{"formula": "orthorhombic Mo2SiSe2S4", "sg": "Cmm2", "xc": "r2SCAN+rVV10", "shear modulus of elasticity [GPa]": 18, "Young modulus [GPa]": 46}
{"formula": "orthorhombic BiZnAgY5", "sg": "Fmmm", "xc": "r2SCAN", "shear modulus of elasticity [GPa]": 31, "Young modulus [GPa]": 79}
{"formula": "tetragonal PtTa4C4", "sg": "I4/m", "xc": "PBEsol", "shear modulus of elasticity [GPa]": 108, "Young modulus [GPa]": 282}
{"formula": "SrMo2O7", "sg": "P-1", "xc": "r2SCAN", "shear modulus of elasticity [GPa]": 30, "Young modulus [GPa]": 74}
{"formula": "orthorhombic BaF2", "sg": "Pnma", "xc": "r2SCAN", "shear modulus of elasticity [GPa]": 21, "Young modulus [GPa]": 56, "expt.": "BaF2 (frankdicksonite, Fm-3m): shear modulus = 25.1 GPa (298 K); BaF2 (phase not stated): Young's modulus = 68.3 GPa (195 K, Hill average of single-crystal elastic constants)"}
{"formula": "tetragonal Co5Mn2Si12", "sg": "P4/mmm", "xc": "r2SCAN", "shear modulus of elasticity [GPa]": 80, "Young modulus [GPa]": 209}
{"formula": "Sr7PbCu24O32", "sg": "Pmmm", "xc": "r2SCAN+U", "shear modulus of elasticity [GPa]": 45, "Young modulus [GPa]": 118}
{"formula": "tetragonal NbHfSi", "sg": "I4/mmm", "xc": "r2SCAN", "shear modulus of elasticity [GPa]": 66, "Young modulus [GPa]": 174}
{"formula": "trigonal Pr2Te3O12", "sg": "P-3m1", "xc": "r2SCAN", "shear modulus of elasticity [GPa]": 61, "Young modulus [GPa]": 155}
{"formula": "cubic BiFeV", "sg": "F-43m", "xc": "r2SCAN", "shear modulus of elasticity [GPa]": 23, "Young modulus [GPa]": 61}
{"formula": "monoclinic Cs3VMo2S6O24", "sg": "C2/m", "xc": "r2SCAN+U", "shear modulus of elasticity [GPa]": 20, "Young modulus [GPa]": 49}
{"formula": "hexagonal Mn4TaHf", "sg": "P-6m2", "xc": "r2SCAN", "shear modulus of elasticity [GPa]": 107, "Young modulus [GPa]": 240}
{"formula": "orthorhombic Mo2SmTlO8", "sg": "Pbcn", "xc": "r2SCAN+rVV10", "shear modulus of elasticity [GPa]": 16, "Young modulus [GPa]": 43}
{"formula": "trigonal Ti3C2Sb", "sg": "P-3m1", "xc": "r2SCAN", "shear modulus of elasticity [GPa]": 63, "Young modulus [GPa]": 167}
{"formula": "La2AlO4", "sg": "I4/mmm", "xc": "r2SCAN", "shear modulus of elasticity [GPa]": 93, "Young modulus [GPa]": 238}
{"formula": "orthorhombic Ti2Zn3O7", "sg": "Cmc21", "xc": "r2SCAN", "shear modulus of elasticity [GPa]": 77, "Young modulus [GPa]": 200}
{"formula": "hexagonal WTa2C3", "sg": "P63mc", "xc": "r2SCAN", "shear modulus of elasticity [GPa]": 242, "Young modulus [GPa]": 590}
{"formula": "orthorhombic TaRhO4", "sg": "Cmmm", "xc": "r2SCAN", "shear modulus of elasticity [GPa]": 86, "Young modulus [GPa]": 232}
{"formula": "La3Cu3Sb4", "sg": "I-43d", "xc": "r2SCAN+rVV10", "shear modulus of elasticity [GPa]": 52, "Young modulus [GPa]": 128}
{"formula": "orthorhombic RhV15B16", "sg": "Pmm2", "xc": "r2SCAN", "shear modulus of elasticity [GPa]": 232, "Young modulus [GPa]": 548}
{"formula": "CaLa2Co", "sg": "Pnma", "xc": "r2SCAN", "shear modulus of elasticity [GPa]": 13, "Young modulus [GPa]": 33}
{"formula": "orthorhombic PdNiMo", "sg": "Pmmn", "xc": "r2SCAN", "shear modulus of elasticity [GPa]": 98, "Young modulus [GPa]": 259}
{"formula": "Ti3Ni12Sb", "sg": "Im-3m", "xc": "r2SCAN", "shear modulus of elasticity [GPa]": 96, "Young modulus [GPa]": 250}
{"formula": "orthorhombic In2SrS4", "sg": "Fddd", "xc": "r2SCAN+rVV10", "shear modulus of elasticity [GPa]": 21, "Young modulus [GPa]": 54}